Simulation summary

Task: estimate the GGA-PBE result for cubic O$_6$Pb$_2$SnTi (Fm$\bar{3}$m).
Answer: formation energy from the elements -1.8 eV atom⁻¹